At the r2SCAN level, the (001) surface of Ti4C2O in C2/m (4.6 Å film) shows an electronic density of states near the Fermi level (within about 0.2 eV) of 0.573 states/eV per atom. At the PBEsol level, a (100) film of TaGa2Al (about 11 Å thick ({110} on the underlying tetragonal axes), with Cd for the outermost Al) shows an electronic density of states near the Fermi level (within about 0.2 eV) of 0.489 states/eV per atom. At the r2SCAN level, the (10-10) face of cobalt platinum oxide (CoPt2O6) in #162 (d_slab = 13.2 Å) shows an electronic density of states near the Fermi level (within about 0.2 eV) of 0.435 states/eV per atom, a spin polarization near E_F of -66.65 % and a largest local magnetic moment (spin contribution) of 2.890 μB. According to HISS+SOC, intermetallic LaNiGa3 (100) in #119 (d_slab = 4.2 Å) has an electronic density of states near the Fermi level (within about 0.2 eV) of 0.458 states/eV per atom. At the PBEsol level, intermetallic Sc2Zn3Al (10-10) in #194 (d_slab = 13.6 Å) shows an electronic density of states near the Fermi level (within about 0.2 eV) of 0.931 states/eV per atom. According to HSEsol, the (11-20) face of tantalum tungsten carbide (TaWC2) in #187 (d_slab = 7.4 Å) has an electronic density of states near the Fermi level (within about 0.2 eV) of 0.375 states/eV per atom. According to HSE06, intermetallic NiAuIn2 (11-20) in #164 (d_slab = 4.2 Å) has an electronic density of states near the Fermi level (within about 0.2 eV) of 0.436 states/eV per atom. According to HSE06, intermetallic NiAu5 in #12 has an electronic density of states near the Fermi level (within about 0.2 eV) of 0.300 states/eV per atom.